O2 on 1/2 ML O/Ru(0001) under +2% lattice strain by HSE06 (VASP) => E_a for O2 dissociation 0.27 eV, dissociative adsorption energy of O2 -3.53 eV, surface work function φ prior to O2 adsorption 5.95 eV
O2/Rh(111) system at 1/2 ML O precoverage by BEEF-vdW (VASP, free layers: 2, k points: 12, layers: 4) => E_a for O2 dissociation 0.45 eV, dissociative adsorption energy of O2 -1.33 eV, surface work function φ prior to O2 adsorption 6.57 eV